At the PET-OMat-S (machine-learned potential) level, MoZr2C3 (space group P3m1) shows a stiffness matrix element C44 of 30.72 GPa, a Hill-averaged Poisson ratio of 0.399, a polycrystalline longitudinal sound velocity of 5.936 km/s, an aggregate shear-wave velocity VS of 2.437 km/s and a θD from elastic constants of 331.9 K. At the PET-OMat-S (machine-learned potential) level, NbRu4Zn2Ge (space group P4/mmm) shows a stiffness matrix element C44 of 92.21 GPa, a Hill-averaged Poisson ratio of 0.322, a polycrystalline longitudinal sound velocity of 5.604 km/s, an aggregate shear-wave velocity VS of 2.874 km/s and a θD from elastic constants of 395.0 K.